First-principles data

cubic LaAlO3
functional: PBE
magnetic moment: 0.0 μB per atom

TlAgB2Se4 in P2/m
functional: r2SCAN+rVV10
magnetic moment: 0.0 μB per atom

V4FeGe3 in I4/mcm
functional: r2SCAN
magnetic moment: 0.4 μB per atom

MgHfF6 in P4/mmm
functional: PBE0
magnetic moment: 0.0 μB per atom

SmInSn2 in P4/mmm
functional: PBEsol
remark: 4f moments left out
magnetic moment: 0.0 μB per atom

Cs2PoF6 in C2/m
functional: HSE06
magnetic moment: 0.0 μB per atom

K2CuCl3F in Amm2
functional: r2SCAN+rVV10
magnetic moment: 0.0 μB per atom

Mn5H2F8 in Pmn21
functional: r2SCAN+U
magnetic moment: 0.3 μB per atom

CdZn6Al in P-6m2
functional: r2SCAN
magnetic moment: 0.0 μB per atom

CoF4 in Cmc21
functional: r2SCAN
magnetic moment: 1.0 μB per atom

Mn3Ni4Al in R-3m
functional: r2SCAN
magnetic moment: 1.8 μB per atom

NiPdO2 in P6_3/mmc
functional: r2SCAN
remark: the magnetic order is undecided
magnetic moment: 0.0 μB per atom

YTaOs in P4/nmm
functional: PBE
magnetic moment: 0.0 μB per atom

Sr4VO5 in R-3m
functional: r2SCAN+U+rVV10
magnetic moment: 0.0 μB per atom

Rb2Na2CdBi2 in R-3m
functional: PBE
magnetic moment: 0.0 μB per atom

KNi2TeO6 in P312
functional: PBE
magnetic moment: 0.3 μB per atom

NbSiSe in P4/nmm
functional: r2SCAN+rVV10
magnetic moment: 0.0 μB per atom

LiVO3 in C2
functional: r2SCAN+U
magnetic moment: 0.0 μB per atom

YF3 in Cmcm
functional: HSE06
magnetic moment: 0.0 μB per atom

BAsO3 in Pbcm
functional: r2SCAN
magnetic moment: 0.0 μB per atom

Mn3Al4Cr2O12 in I41/amd
functional: r2SCAN+U
magnetic moment: 0.0 μB per atom

K2NiF4-type Rb2CdCl4
functional: r2SCAN+rVV10
magnetic moment: 0.0 μB per atom

Ca2Pd4GeAs in Pmn2_1
functional: r2SCAN
magnetic moment: 0.0 μB per atom

YRe2B6 in Immm
functional: PBE
magnetic moment: 0.0 μB per atom

NaHF2 in I4/mcm
functional: r2SCAN
magnetic moment: 0.0 μB per atom

UO2Cl in P2_1/m
functional: r2SCAN+rVV10
magnetic moment: 0.0 μB per atom

Ag3O4 in P2_1/c
functional: r2SCAN
remark: the magnetic order is undecided
magnetic moment: 0.1 μB per atom

Li2O in Fm-3m
functional: PBEsol
magnetic moment: 0.0 μB per atom

WCoP2 in P63/mmc
functional: r2SCAN
magnetic moment: 0.0 μB per atom

U6Co6Ni3B4 in P6/mmm
functional: r2SCAN
magnetic moment: 0.3 μB per atom

Tl2HfF6 in Fm-3m
functional: r2SCAN+rVV10
magnetic moment: 0.0 μB per atom

Pb2ZnWO6 in C2
functional: r2SCANh
magnetic moment: 0.0 μB per atom